DFT results

Within optB88-vdW//rev-vdW-DF2, the loss of one H atom from adsorbed SiH$_{4}$ to the Mo(110) surface, leaving SiH$_{3}$* and H*, at a bromine precoverage of 3.6 atoms per nm² (1.12 nm² cell) (remark: the same calculation in rev-vdW-DF2 missed its lab check on clean surfaces' barriers; an adsorbed state may be short-lived; it may split as it lands) is found to have an E$_{a}$ from the adsorbed reactant of 0.05 eV. the gas-phase reaction Ga(nBu)Cl2 → GaHCl2 + C4H8 (C4H8: 1-butene) was studied in PBE0-D3(BJ) (remark: not checked against measurements), where its ΔH_298K for the reaction equals 132.7 kJ mol⁻¹ and its ΔS of reaction at T = 298 K and p = 1 bar equals 168 J/(mol K). Within HSE, a C dangling bond (backed by three Si, a C adatom over a second-layer C) with added H near the interface of SiO2 on the polar faces of 4H-SiC (0.4 Å into the amorphous SiO2 from interface 1, the Si face, (0001), of 4H-SiC against SiO2) (remark: one site in one model; a lower structure may be missing; this method missed its lab check) is found to have an energy required to remove the H atom to a free neutral atom at fixed defect charge +1 of 2.03 eV, an energy required to remove the H atom to a free neutral atom at fixed defect charge 0 of 4.65 eV, a H removal energy referenced to the free atom at E$_{F}$ = (E$_{c}$ + E$_{v}$)/2 of 4H-SiC (positive if bound) of 3.74 eV and a H binding energy relative to the gas-phase atom (positive when bound, electron chemical potential at the 4H-SiC CBM) of 4.65 eV. CoO(iPr-amd) adsorbed on Co(0001) (iPr-amd: N,N'-diisopropylacetamidinate) was studied in optB88-vdW//rev-vdW-DF2 (remark: the same calculation in rev-vdW-DF2 missed its lab check), where its ΔE$_{f}$ (vs. Co(s), CH$_{4}$(g), NH$_{3}$(g), H$_{2}$O(g), H$_{2}$(g)) equals 5.39 eV. Within rev-vdW-DF2, cyclo-C(O)CCHCH$_{2}$CCHCHCH$_{2}$_ads at the Rh(211) surface is found to have a smallest bond length between O of the adsorbate and Rh of the surface of 2.09 Å, a smallest bond length between C of the adsorbate and Rh of the surface of 1.97 Å, an O-C bond length of the adsorbed species of 1.34 Å and a longest carbon-carbon bond length in the adsorbate of 1.54 Å. Mn on Co's site in CoSi2 [Fm-3m] was studied in r²SCAN, where its q$_{Bader}$(Mn) equals -0.26 e, its magnetic moment on the Mn atom equals 1.86 Bohr magnetons, its relaxation volume ΔV$_{rel}$ equals 4.7 Å^3 and its shortest manganese-silicon distance equals 2.37 Å. Within B2GP-PLYP-D3(BJ)//ωB97X-D3(BJ), the gas-phase dissociative ionization e⁻ + Ru(acac)(cod) → Ru(cod)⁺ + acac + 2 e⁻ (acac: acetylacetonato, cod: 1,5-cyclooctadiene) (remark: not checked against measurements) is found to have a reaction threshold energy from thermochemistry at 0 K of 10.52 eV. the gas-phase dissociation LaH(vinyl)2⁺ (rearranged) → La(vinyl)2⁺ + H was studied in ωB97M-V//ωB97X-D3(BJ) (remark: not checked against measurements), where its E$_{diss}$ at 0 K equals 2.75 eV.